First-principles data

Formula; System; Theory; Remark; Result
the aqueous cleavage of the Si-N bond of Si(NHSiH3)2F-NHSiH3 (a cluster model of silicon nitride) by acetic acid; 3 further explicit waters, etchant at 1 mol/L, associative path; ωB97M-V/SMD//B3LYP-D4; "this method missed its lab check; ωB97M-V's Si-N barriers are far below those from measured etch rates"; "ΔG‡ at 25 °C (maximum rise in G from the reactants or any prior minimum) 54.3 kJ mol⁻¹; log10 of the Eyring rate constant per bond (s⁻¹) at 25 °C and 1 M etchant 3.3; log_10 of the second-order transition-state theory rate constant per bond in M⁻¹ s⁻¹ (25 °C, dilute limit) 3.3"
the aqueous cleavage of the Si-O bond of Si(OH)3-OSi(OH)3 (a cluster model of SiO2) by HF; 2 further explicit waters, etchant at 1 mol/L, an alternative to the lowest path found, associative path; PBE0-D3(BJ)/SMD//B3LYP-D4; this method missed its lab check; ΔG‡ at 25 °C (maximum rise in G from the reactants or any prior minimum) 64.7 kJ mol⁻¹